When RuRh2Ga3 (space group P4/mmm) is calculated with LDA (VWN), the DOS within ~0.2 eV of EF is 0.299 states/eV per atom.
When cubic Mo₃Cu (space group Pm3̄n) is calculated with LDA (VWN), the DOS within ~0.2 eV of EF is 0.772 states/eV per atom.